Within r²SCAN, K2HfF6 (P-62m) is found to have a bulk modulus B of 63 GPa.

Within r²SCAN, the point defect Ir_Si in sinoite (Si2N2O) (1 in 24) (remark: doubtful: the cell isn't fully relaxed) is found to have a total magnetization of the cell of 1 μ_B and a largest single-site spin moment (m_max) of 0.433 μ_B.

Mo substituting for Cd in chalcopyrite CdSiAs2 (I-42d) (1 in 8) was studied in PBEsol+DMFT, where its largest long-lived d-shell local moment in the paramagnetic state equals 0.818 μ_B and its highest instantaneous on-site magnetic moment of the d electrons equals 1.785 μ_B.

Within HSE, the (110) surface of FePd2Zn (P4/mmm) (3.9 Å film) is found to have an average DOS within approximately ±0.2 eV of the Fermi level of 0.380 states/eV per atom, a spin polarization near the Fermi level of -40.65 % and a largest single-site spin moment (m_max) of 3.506 μ_B.

Within GGA-PBEsol, the point defect Cd_Ag (next to 9 Ag and 5 Sc) in Sc2Ag3 (I4/mmm) (1 in 15) is found to have an average DOS within approximately ±0.4 eV of the Fermi level of 0.703 states/eV per atom.

Rh2Pt (I4/mmm) was studied in HSE12, where its calculated band gap Eg equals 0.00 eV.

Within SCAN+rVV10, the point defect S_I in TlBr2I (P63/mmc) (1 in 8) is found to have a total magnetization of the cell of 1 μ_B and a largest single-site spin moment (m_max) of 0.456 μ_B.

Within PET-MAD-S 1.6 (machine-learned potential), the (110) surface plane of RbK2P (Fm-3m) (11.2 Å film) is found to have an E_surf of 0.28 J/m^2.